DFT results

## elpasolite AlF6NaRb2 (Fm-3m)
r2SCAN results
calculated density: 3.93 g/cm³
energy above the lowest-energy combination of other phases: -53 meV/atom
atomization energy per atom: 4.60 eV atom⁻¹

## orthorhombic Cu2GeTe3 (Imm2)
r2SCAN+rVV10 results
calculated density: 6.11 g/cm³
energy above the lowest-energy combination of other phases: 13 meV/atom
atomization energy per atom: 3.40 eV atom⁻¹
N(E_F): 0.15 per eV per atom
experiment: Cu2GeTe3 (phase not stated): density 5.92 g/cm³

## LuYTaVO8 (C2)
r2SCAN results
calculated density: 7.28 g/cm³
energy above the lowest-energy combination of other phases: 28 meV/atom
atomization energy per atom: 7.03 eV atom⁻¹

## tetragonal Re5S2Ta8W3 (P4mm)
r2SCAN+rVV10 results
calculated density: 16.95 g/cm³
energy above the lowest-energy combination of other phases: 71 meV/atom
atomization energy per atom: 8.14 eV atom⁻¹
N(E_F): 0.43 per eV per atom

## orthorhombic AcPt2Si (Cmcm)
r2SCAN results
calculated density: 12.69 g/cm³
energy above the lowest-energy combination of other phases: -43 meV/atom
atomization energy per atom: 6.09 eV atom⁻¹
N(E_F): 0.47 per eV per atom

## monoclinic MnO (P21/c)
r2SCAN+U results
calculated density: 4.23 g/cm³
experiment: MnO (Fm-3m): density 5.37 g/cm³ (296 K)

## monoclinic CaI7LaSr (C2/m)
r2SCAN+rVV10 results
calculated density: 2.85 g/cm³
energy above the lowest-energy combination of other phases: 93 meV/atom
atomization energy per atom: 3.61 eV atom⁻¹

## trigonal CoS6Ti3 (P-31c)
r2SCAN results
calculated density: 3.83 g/cm³
energy above the lowest-energy combination of other phases: -5 meV/atom
atomization energy per atom: 5.06 eV atom⁻¹
N(E_F): 0.38 per eV per atom